{"formula": "O dangling bond with one Si back-bond near the SiO₂/Si(001) interface (model 3)", "case": "5.3 Å into the amorphous SiO2 from interface 1, total charge 0, reaction: O-H + H′2 → O-H′ + HH′", "xc": "r2SCAN + harmonic transition-state theory", "remark": "one path at one site in one model; only H's modes are counted; no tunnelling; the same calculation in HSE06 missed its lab check", "kinetic isotope effect on the forward rate, hydrogen over deuterium (at 125 °C)": 3.2, "kinetic isotope effect on the forward rate, hydrogen over deuterium (at 400 °C)": 2.6}
{"formula": "gas-phase ligand exchange Ru(acac)2(CO)2 + AlCl3 → Ru(acac)Cl(CO)2 + Al(acac)Cl2", "case": "acac: acetylacetonate", "xc": "r2SCAN-D4//ωB97X-D3(BJ) (ωB97X-V for some structures)", "remark": "not checked against measurements", "transition-state enthalpy at 298 K (relative to the separated reactants, singlet path, step 1 of 2) [kJ/mol]": -86.4}
{"formula": "aqueous [HgBr(H2O)4]⁺", "case": "distorted square pyramidal, singlet", "xc": "ωB97M-V/SMD//B3LYP-D4 with no outer waters", "Wiberg bond order from Hg to Br": 0.53, "lowest Wiberg bond order from Hg to water": 0.06, "highest Wiberg bond order from Hg to water": 0.14}
{"formula": "cleavage of the Si–Sn bond by aqueous HF₂⁻ in the SiH₂(OH)-SnH₃ cluster model of SiGeSn", "case": "3 additional explicit H₂O, etchant at 1 mol L⁻¹, associative reaction path", "xc": "DLPNO-CCSD(T)/CBS//B3LYP-D4 plus ωB97M-V/SMD solvation", "remark": "this method missed its lab check", "Gibbs energy of the reactant complex relative to the separated reactants (25 °C) [kJ/mol]": 24.1, "Gibbs energy of the first intermediate relative to the separated reactants (adduct, 25 °C) [kJ/mol]": 34.8, "Gibbs energy of the second intermediate relative to the separated reactants (with the bond broken and a new group on the center, 25 °C) [kJ/mol]": -6.5, "Gibbs energy of the third transition state relative to the separated reactants (Si-F forms and H transfer, 25 °C) [kJ/mol]": 18.9, "Gibbs energy of the third intermediate relative to the separated reactants (with the bond broken and a new group on the center, 25 °C) [kJ/mol]": -0.8, "Gibbs energy of the fourth intermediate relative to the separated reactants (with the bond broken and a new group on the center, 25 °C) [kJ/mol]": -18.8}
{"formula": "aqueous cleavage of the Ge-Ge bond of Ge(OH)₃-GeH₃ (a cluster model of germanium) by F⁻ with NH₄⁺", "case": "with 3 extra water molecules treated explicitly, 1 mol L⁻¹ preassembled etchant, via an associative pathway", "xc": "r2SCAN-D4/SMD//B3LYP-D4", "remark": "this method missed its lab check; the change with temperature is unreliable; ωB97M-V's barriers for Ge and SiGe are far above those from measured etch rates", "log10 of the Eyring rate per bond in s⁻¹ (80 °C, 1 mol/L of preassociated etchant)": -6.7}
{"formula": "AlCl₃* decomposition to AlCl₂* + Cl* over Al/Ir-terminated IrAl(110) with 15.6 atoms/nm² of predeposited iridium", "case": "supercell area of 1.02 nm²", "xc": "harmonic transition-state theory on optB88-vdW//rev-vdW-DF2", "remark": "the same calculation in rev-vdW-DF2 missed its lab check on clean surfaces' barriers; may be too fast, as any rise to the separated fragments isn't counted", "log10 of the reaction probability per collision from the gas (300 °C)": 0.0}
{"formula": "Ga₂O₃ in the amorphous state", "case": "O atom (neighbours Ga at 1.83 Å (which has 4 O), Ga at 1.85 Å (5 O), Ga at 1.89 Å (5 O)), pristine, quenched model 7, 1 eV broadening, energies calibrated against the measured ZnO peak", "xc": "r2SCAN with a full core hole", "remark": "such values missed their lab check; a learned potential made the glass", "onset of the O K-edge absorption (where the cross-section reaches 0.25 Mb) [eV]": 533.04, "centroid of the O K-edge absorption (over 528 to 548 eV) [eV]": 539.58, "peak energy of the O K-edge absorption (1st of 3 peaks) [eV]": 534.4, "peak energy of the O K-edge absorption (2nd of 3 peaks) [eV]": 537.0, "peak energy of the O K-edge absorption (3rd of 3 peaks) [eV]": 547.0}
{"formula": "zirconium at the coincidence interface of rhodium (111) with silicon-terminated 3C-SiC(111)", "case": "solute coverage 1 atom per 0.75 nm², 4:3 coincidence cell, 30° rotation, SiC strained 0.7% and 0.7%", "xc": "GGA-PBEsol", "remark": "the same calculation in r2SCAN missed its lab check; an idealized interface, with no sites tried inside the SiC; the conductor would break within itself first", "Rice-Wang change in the work of separation per solute atom (negative if embrittling) (solute on the Rh fracture surface) [eV]": -0.05}